{"compound": "a-InGaZnO₄ (cooling rate 270 K/ps)", "system": "O atom (bonded to 1 In, 1 Ga and 1 Zn; 3.79 Å from the defect) at interstitial H (charge +1; as a hydroxyl; nearest metals Zn at 2.5 Å, In at 2.8 Å, In at 2.8 Å, Ga at 3.0 Å and In at 3.1 Å)", "method": "r2SCAN", "remark": "not checked against measurements; a learned potential made the glass; without the cell's charged background, about 0.2 eV higher per unit of positive charge; with the core hole its sign may differ", "initial-state O 1s binding-energy shift (relative to its element's mean in the defect-free film) [eV]": 0.27, "initial-state O 1s binding-energy shift (relative to the same atom without the defect) [eV]": 0.24}
{"compound": "non-crystalline In–Ga–Zn oxide with [In]:[Ga]:[Zn] = 3:1:2", "system": "O atom (neighbours Ga at 1.87 Å (which has 4 O), In at 2.15 Å (5 O), In at 2.17 Å (5 O); 2.83 Å from the defect) at an O vacancy holding one H (charge +1; as H on metal; the missing O was bonded to 1 In, 1 Ga and 2 Zn; nearest metals Zn at 2.0 Å, Zn at 2.0 Å, In at 2.5 Å, Ga at 2.9 Å and Ga at 3.2 Å)", "method": "r2SCAN", "remark": "not checked against measurements; a learned potential made the glass; without the cell's charged background, about 0.2 eV higher per unit of positive charge; with the core hole its sign may differ", "initial-state O 1s binding-energy shift (relative to its element's mean in the defect-free film) [eV]": 0.27, "initial-state O 1s binding-energy shift (relative to the same atom without the defect) [eV]": 0.43}